compound, space group, case, method, remark, result
Ni3AlAg2Cu9, Cm, -, DFT (LDA), -, net spin moment 0.00 μ_B/atom
Mg2RuPt9, P4/mmm, "Pd_Ru, on 1 of 4 sublattice sites", DFT (r2SCAN), -, a-axis lattice constant 3.916 Å; c 11.79 Å; average bond length at the dopant site (12 nearest neighbors) 2.790 Å; atomic volume change ΔΩ/Ω0 0.088 %
Co2NiAl3, P4/mmm, "(101) surface plane, film 10.7 angstroms in thickness", r2SCAN+rVV10, -, specific surface energy 3.02 J/m²
Y3Rh2NiIn3, P-62m, "(10-10) surface plane, film 12.8 angstroms in thickness", HISS, -, WF 3.35 eV
RhCo2Ni, I4/mmm, -, DFT (LDA), -, net spin moment 1.22 μ_B/atom
Ti4SnTe8, F-43m, "(001) surface, 5.6 Å film", DFT (PBEsol), -, specific surface energy 0.30 J/m²
Ta2Sn3Se10, P-3m1, -, HSE06+D3(BJ), -, N(E) within ~0.4 eV of EF 0.236 states/eV per atom
Ra2ScCuO4, P4/mmm, "Sn_Sc, on 1 of 4 sublattice sites", DFT (r2SCAN), -, a-axis lattice constant 4.198 Å; c 7.972 Å; average bond length at the dopant site (6 nearest neighbors) 2.089 Å; atomic volume change ΔΩ/Ω0 -0.268 %
Cd5ZnSe5Te, P3, "neutral Cd vacancy (site 1 of 3), 36-atom cell", DFT (r2SCAN), -, average nearest-neighbor outward relaxation at the defect site -0.230 Å; maximum change in position of a host atom 0.336 Å
Ba4CaZn, -, "(101) thin film, ca. 8 Å thick, in the ordered crystal's own setting", DFT (PBEsol), -, WF 2.40 eV
Fe3GaSi2, P6/mmm, "neutral C interstitial, 36-atom cell, from the pure elements", MACE-MPA-0 (machine-learned potential), -, defect formation energy 1.62 eV
Ru6Pt, C2/m, "(100) surface plane, film 8.8 angstroms in thickness", hybrid DFT (HSE06), -, WF 4.64 eV
Sr2ScRuO6, R-3, "V_O^0, 30-site supercell", DFT (PBEsol), not the ground state, N(E) within ~0.4 eV of EF 0.306 states/eV per atom; spin polarization near EF -43.74 %; net spin magnetic moment per cell 7 Bohr magnetons; highest spin magnetic moment among all atomic sites 1.355 Bohr magnetons
Sc3InBi2O4, Amm2, -, DFT (PBEsol), doubtful: the cell and its end members may not have kept one structure, ΔH_mix relative to Sc2BiO2 (I4/mmm) and In2BiO2 (I4/mmm) -7.059 meV/atom
dimolybdenum carbide, R-3m, "(11-20) surface plane, film 7.4 angstroms in thickness", r2SCAN+SOC, -, N(E) within ~0.2 eV of EF 0.766 states/eV per atom
PtAu5Cu6, Immm, "(001) surface plane, film 11.8 angstroms in thickness", r2SCAN+SOC, doubtful, N(E) within ~0.2 eV of EF 0.300 states/eV per atom